{"compound": "SnNiBaGe2", "space_group": "No. 107", "method": "MACE-MPA-0 (machine-learned potential)", "bulk modulus [GPa]": 64}
{"compound": "Hf2N2S", "space_group": "No. 194", "method": "PET-OMAD-S (machine-learned potential)", "bulk modulus [GPa]": 175}
{"compound": "PbAg2SrS4", "space_group": "No. 121", "method": "DFT-PBEsol", "bulk modulus [GPa]": 52}
{"compound": "CaKAs", "space_group": "No. 129", "method": "DFT-PBEsol", "bulk modulus [GPa]": 24}
{"compound": "ScIrRhGa", "space_group": "F-43m", "method": "hybrid DFT (HSE06)", "bulk modulus [GPa]": 198}
{"compound": "Pd3NiRu4P4", "space_group": "No. 215", "method": "SevenNet-0 (machine-learned potential)", "bulk modulus [GPa]": 228}
{"compound": "Ti3ScN4", "space_group": "No. 65", "method": "PET-OMat-S (machine-learned potential)", "bulk modulus [GPa]": 250}
{"compound": "La3In2Ga", "space_group": "P-3m1", "method": "DFT-PBEsol", "bulk modulus [GPa]": 55}
{"compound": "BaPtZnGa2", "space_group": "I-4m2", "method": "PET-MAD-S 1.6 (machine-learned potential)", "bulk modulus [GPa]": 47}
{"compound": "CdMn4Nb", "space_group": "No. 216", "method": "MACE-MPA-0 (machine-learned potential)", "bulk modulus [GPa]": 156}
{"compound": "ZnMgGe2O6", "space_group": "No. 15", "method": "DFT-PBEsol", "bulk modulus [GPa]": 103}
{"compound": "NiSr2O2F2", "space_group": "No. 139", "method": "DFT-PBEsol", "bulk modulus [GPa]": 102}